| Compound | Space group | Theory | Cell volume per atom [Å³ per atom] |
|---|---|---|---|
| CdHgZn2Se4 | P-42m | PBEsol | 25.2 |
| MgZn2SSe2 | I-4m2 | r2SCAN | 22.7 |